First-principles data

With PBEsol, we obtain for orthorhombic TiW [No. 65] (-2% (001) biaxial strain) a density of states within about 0.2 eV of the Fermi level of 1.399 states/eV per atom, a mean Fermi velocity of 4.115 10⁵ m/s and a mean in-plane stress, positive in tension of -6.501 GPa.
Calculations on cubic ZrC [No. 225] (same cell size and shape as NbC) with PBEsol yield a density of states within about 0.2 eV of the Fermi level of 0.135 states/eV per atom, a shear modulus (Hill average) of 229.1 GPa, a Young's modulus (Hill average) of 579.0 GPa, an elastic constant C11 of 867.3 GPa, an elastic constant C12 of 179.1 GPa and an elastic constant C44 of 173.4 GPa. In the lab, unstrained ZrC (B1, Fm-3m) shows a Young's modulus of 400 GPa. In the lab, unstrained ZrC (cubic, Fm-3m) shows a shear modulus of 170 GPa (polycrystal, 293 K).
Calculations on orthorhombic SnCdSeTe [No. 31] (same cell size and shape as SnGeSeTe) with rev-vdW-DF2 yield a density of states within about 0.2 eV of the Fermi level of 0.265 states/eV per atom.
Calculations on tetragonal NbAl3 [No. 139] with PBEsol yield a density of states within about 0.2 eV of the Fermi level of 0.351 states/eV per atom.
Calculations on monoclinic Bi4SeTe5 [No. 8] with LDA (remark: doubtful) yield a density of states within about 0.2 eV of the Fermi level of 0.075 states/eV per atom.
Calculations on orthorhombic Ag5PdSn2 [No. 25] with r²SCAN+rVV10 yield a density of states within about 0.2 eV of the Fermi level of 0.274 states/eV per atom.
With PBE, we obtain for C16 Zr2Ni [I4/mcm] (+2% biaxial strain in the (001) plane) a density of states within about 0.2 eV of the Fermi level of 1.165 states/eV per atom, an energy relative to the unstrained cell of 8.384 meV/atom and a mean in-plane stress, positive in tension of 3.375 GPa.
With r²SCAN, we obtain for δ′-NbN a density of states within about 0.2 eV of the Fermi level of 0.174 states/eV per atom and a mean Fermi velocity of 4.594 10⁵ m/s.
With PBE, we obtain for trigonal PdNiAg2Sn4 [No. 164] a density of states within about 0.2 eV of the Fermi level of 0.394 states/eV per atom.
With LDA, we obtain for RuCoPtSi6 [Imm2] (+1.5% biaxial strain in the (100) plane, other dimensions held) a density of states within about 0.2 eV of the Fermi level of 0.269 states/eV per atom.
Calculations on tetragonal Pb2RuTiO6 [No. 87] with PBEsol yield a density of states within about 0.2 eV of the Fermi level of 0.320 states/eV per atom, a spin polarisation near the Fermi level of -51.68 % and a largest spin moment on one atom of 1.304 μB.
Calculations on trigonal HfNb2N3 [No. 164] with PBE yield a density of states within about 0.2 eV of the Fermi level of 0.452 states/eV per atom.
With LDA, we obtain for orthorhombic IrNiGeSi [No. 31] a density of states within about 0.2 eV of the Fermi level of 0.191 states/eV per atom.
With r²SCAN, we obtain for orthorhombic TiCoAg2Al2 [No. 38] (same cell size and shape as TiCoPt2Al2) a density of states within about 0.2 eV of the Fermi level of 0.536 states/eV per atom.
Calculations on orthorhombic Mo2Ru3Ag3 [No. 38] with PBEsol yield a density of states within about 0.2 eV of the Fermi level of 0.675 states/eV per atom.
Calculations on hexagonal WMoP2Br2 [No. 187] with LDA yield a density of states within about 0.2 eV of the Fermi level of 0.966 states/eV per atom.